Simulation summary

gas-phase dissociation PtMe(cod) → Pt(cod) + CH3, cod: 1,5-cyclooctadiene by B2GP-PLYP-D3(BJ)//ωB97X-D3(BJ) (remark: not checked against measurements) → bond dissociation energy (BDE) at 0 K 2.62 eV
gas-phase dissociation Si(iPr)F3 → Si(iPr)F2 + F by PBE0-D3(BJ)//ωB97X-D3(BJ) (remark: not checked against measurements) → bond dissociation energy (BDE) at 0 K 6.74 eV
the gas-phase dissociation As(OMe)3 → As(OMe)2 + OCH3 by PBE0-D3(BJ)//ωB97X-D3(BJ) (remark: not checked against measurements) → bond dissociation energy (BDE) at 0 K 3.11 eV
reaction RuOF(g) → RuF(g) + O(g) by CCSD(T)//ωB97X-D3(BJ) (remark: not checked against measurements; some of this molecule's thresholds have a large triples correction; a ground state's spin is unsure) → bond dissociation energy (BDE) at 0 K 5.41 eV
the gas-phase dissociation InMe3(NMe3) → InMe2(NMe3) + CH3 by r2SCAN-D4//ωB97X-D3(BJ) (remark: not checked against measurements) → bond dissociation energy (BDE) at 0 K 2.55 eV
reaction MgCl(OH)(g) → Mg(OH)(g) + Cl(g) by ωB97M-V//ωB97X-D3(BJ) (remark: not checked against measurements) → bond dissociation energy (BDE) at 0 K 4.87 eV
reaction NbO2Cl(g) → NbO2(g) + Cl(g) by ωB97M-V//ωB97X-D3(BJ) (remark: not checked against measurements) → bond dissociation energy (BDE) at 0 K 4.79 eV
reaction OsF4(g) → OsF3(g) + F(g) by B2GP-PLYP-D3(BJ)//ωB97X-D3(BJ) (remark: not checked against measurements; a ground state's spin is unsure) → bond dissociation energy (BDE) at 0 K 4.24 eV